Simulation summary

rhombohedral BiFeO3 in R3c, no. 161, neutral Bi vacancy (VBi), supercell size: 30 atoms by r2SCAN → net μ_spin per cell 0.998 μ_B, largest atomic spin magnetic moment 3.950 μ_B
ordered In0.5Al0.5N in P3m1, no. 156, C replacing N (CN) (next to 1 Al and 3 In), doped with 5.56% carbon by PBEsol (remark: doubtful: the moment doesn't fit the electron count, so bands are partly filled on this k-mesh) → net μ_spin per cell 0.778 μ_B, largest atomic spin magnetic moment 0.205 μ_B
BaSrTi2O6 in Amm2, F substituting for O (site 2 of 4), 8.33% F by PBEsol (remark: doubtful) → net μ_spin per cell 0.249 μ_B, largest atomic spin magnetic moment 0.053 μ_B
ordered In0.25Al0.75As in R3m, no. 160, Sn replacing As (SnAs) (site 4 of 4), doped with 6.25% tin by r2SCAN (remark: doubtful: the moment doesn't fit the electron count, so bands are partly filled on this k-mesh) → net μ_spin per cell 0.556 μ_B, largest atomic spin magnetic moment 0.183 μ_B
BaTiSi3O9 in P-6c2, no. 188, neutral Ba self-interstitial (Ba(i)), supercell size: 28 atoms by PBE → net μ_spin per cell 2 μ_B, largest atomic spin magnetic moment 0.818 μ_B
wurtzite AlAs in P63mc, Sn substituting for Al, 1 in 24 by PBE (remark: doubtful) → net μ_spin per cell 0.000 μ_B, largest atomic spin magnetic moment 0.000 μ_B
ScYO3 in C2/m, no. 12, neutral Sc vacancy (VSc), supercell size: 30 atoms by PBE → net μ_spin per cell 1 μ_B, largest atomic spin magnetic moment 0.498 μ_B
InAl2As2Sb in Imm2, no. 44, neutral H at an interstitial site (H(i)), supercell size: 30 atoms by LDA (remark: doubtful) → net μ_spin per cell 0.003 μ_B, largest atomic spin magnetic moment 0.000 μ_B